Simulation summary

BiSbOS2 in P4/nmm, No. 129 | LDA (remark: doubtful: it includes the strain energy of another functional's geometry) | E_form -0.8 eV per atom
In5GaP2Sb4 in Cm | r2SCAN+D3(BJ) | E_form -0.2 eV per atom
Ta2Nb2AsN3 in Pmm2, No. 25 | PET-OMat-S (machine-learned potential) | E_form -0.8 eV per atom
Ga2TaAsO8 in Cmmm, No. 65 | RPA@r2SCAN | E_form -2.1 eV per atom
LiRbHgTe in F-43m, No. 216 | SevenNet-0+D3(BJ) (machine-learned potential) | E_form -0.5 eV per atom
LaAuGe in P-6m2, No. 187 | PET-OMat-S (machine-learned potential) | E_form -0.9 eV per atom
SrAlGaGe2 in I-4m2, No. 119 | r2SCAN (remark: doubtful: it relaxed to a cell whose proportions differ from the given one's by over 8%) | E_form -0.3 eV per atom
Al2TaAsO8 in Cmmm, No. 65 | SevenNet-l3i5 (machine-learned potential) | E_form -2.4 eV per atom
Lu2H2ClI3 in P3m1, No. 156 | LDA | E_form -1.6 eV per atom
ZrSn2Se6 in R-3, No. 148 | LDA | E_form -0.6 eV per atom
Hf2Ge in I4/mcm, No. 140 | PET-OMat-S (machine-learned potential) | E_form -0.6 eV per atom
ZrPd2Zn in P63/mmc | GAM | E_form -0.4 eV per atom
TiSnPtS6 in R3, No. 146 | vdW-DF-C09 | E_form -0.9 eV per atom
Al5Si in Cmmm, No. 65 | MACE-MPA-0 (machine-learned potential) | E_form 0.1 eV per atom
ordered Hf1.25Zr0.75S in Cm, No. 8 | HSE06 | E_form -1.2 eV per atom
InGa4AsSb4 in R3m | PBEsol | E_form -0.1 eV per atom